DFT results

Task: estimate the HSE06 result for HfTiIr<sub>6</sub> (Fm-3m).
Answer: computed band gap 0.00 eV

Task: estimate the MACE-MPA-0 (machine-learned potential) result for Sr<sub>2</sub>LuAsO<sub>6</sub> (Fm-3m).
Answer: bulk modulus K 146 GPa

Task: estimate the r2SCAN result for ZrZnCuIn (F-43m).
Answer: electron-phonon interaction constant lambda 0.405 and electron mean free path at 300 K 6.997 nm

Task: estimate the PET-OMat-S (machine-learned potential) result for TaNiTi2 (P4/mmm).
Answer: Voigt–Reuss–Hill shear modulus 51.02 GPa, aggregate Young's modulus Y (VRH) 137.5 GPa, C<sub>11</sub> 223.8 GPa, C<sub>12</sub> 98.79 GPa, C<sub>13</sub> 132.6 GPa and C<sub>33</sub> 177.8 GPa

Q: What does HSEsol+SOC give for Sn<sub>3</sub>Bi<sub>2</sub>Se<sub>6</sub> (P-31m)?
A: The DOS near E<sub>F</sub> (about ±0.4 eV) is 0.135 states/eV per atom.

Task: estimate the r2SCAN result for ZrNiAgAl (P-6m2).
Answer: DOS near E<sub>F</sub> (about ±0.2 eV) 0.518 states/eV per atom

Task: estimate the PBEsol result for IrSi (P21/c).
Answer: DOS near E<sub>F</sub> (about ±0.2 eV) 0.091 states/eV per atom

Task: estimate the SevenNet-0 (machine-learned potential) result for calcium indate (CaIn<sub>2</sub>O<sub>4</sub>) (Fd-3m) (-1.2% (001) biaxial strain).
Answer: lowest optical phonon frequency at Γ (imaginary shown as negative) 80.54 1/cm

Task: estimate the HSE03+SOC result for NaCaMgInBr6 (R3).
Answer: computed direct band gap 3.848 eV, Voigt–Reuss–Hill shear modulus 9.24 GPa, aggregate Young's modulus Y (VRH) 24.46 GPa, C<sub>11</sub> 37.32 GPa, C<sub>12</sub> 19.61 GPa and C<sub>13</sub> 16.81 GPa

Task: estimate the PBEsol result for CrNi<sub>2</sub> (Cmcm) (at the lattice parameters of WNi<sub>2</sub>).
Answer: lowest optical phonon frequency at Γ (imaginary shown as negative) 107.7 1/cm

Task: estimate the r2SCAN result for Au2Cu2SnSb (I4mm) (-2% biaxial strain in the (001) plane).
Answer: lattice parameter along the a axis 4.126 Å, unit-cell parameter c 12.83 Å, volumetric mass density 11.57 g cm⁻³, mean nearest-neighbor separation 2.702 Å, minimum distance from Sb to its nearest neighbors 2.816 Å and longest Sb–neighbour distance in the first coordination sphere 2.925 Å

Q: What does r2SCAN+rVV10 give for SrCaFe<sub>4</sub>Ge<sub>4</sub> (Cmmm)?
A: The magnetization M is 1.05 Bohr magnetons per atom.

Task: estimate the PBEsol result for Rb<sub>2</sub>NaCe<sub>3</sub>S<sub>6</sub> (C2/m).
Answer: magnetization M 0.25 Bohr magnetons per atom

Q: What does PET-OMat-S (machine-learned potential) give for BaCa2S3 (Immm)?
A: The formation energy is -2.07 eV per atom.

Task: estimate the PBEsol result for Ag<sub>2</sub>ZnSiS<sub>2</sub>Se<sub>2</sub> (C2).
Answer: atomic volume 21.7 Å³ per atom

Task: estimate the PBEsol result for half-Heusler MgPtSb (F-43m).
Answer: DOS near E<sub>F</sub> (about ±0.2 eV) 0.413 states/eV per atom and average Fermi velocity 8.052 10⁵ m/s

Measurements on S (orthorhombic, Fddd) at ambient pressure find a band gap of 2.6 eV.
Q: What does r2SCAN give for sulfur (S) (Cmcm) (under 4 GPa pressure)?
A: The computed band gap is 1.14 eV.

Q: What does r2SCAN give for GaAl<sub>2</sub>P<sub>2</sub>Sb (Imm2)?
A: The m<sub>e</sub>* is 0.20 mₑ.

Task: estimate the WC result for β-molybdenum digermanide.
Answer: DOS near E<sub>F</sub> (about ±0.2 eV) 0.234 states/eV per atom and average Fermi velocity 3.890 10⁵ m/s

Q: What does r2SCAN give for barium metatantalate (BaTa<sub>2</sub>O<sub>6</sub>) (C2/m)?
A: The mean Ta–neighbor distance (6 nearest neighbors) is 2.019 Å.

Measurements on GaP0.75As0.25 (alloy, F-43m) find a band gap of 2.12 eV (300 K, indirect, single-crystal epitaxial film, optical measurement).
Q: What does r2SCAN+D4 give for Ga<sub>4</sub>P<sub>3</sub>As (P3m1) (-0.5% (11-20) biaxial strain)?
A: The computed band gap is 1.35 eV.

Task: estimate the r2SCAN+SOC result for Mo2Ru3 (I4/mmm).
Answer: DOS near E<sub>F</sub> (about ±0.2 eV) 1.109 states/eV per atom

Task: estimate the HSE06 result for CsKZrF6 (P312) (-1.5% biaxial strain in the (10-10) plane).
Answer: computed band gap 8.90 eV

Task: estimate the r2SCAN+rVV10 result for RuAl<sub>5</sub> (I4/mcm).
Answer: atomic volume 16.4 Å³ per atom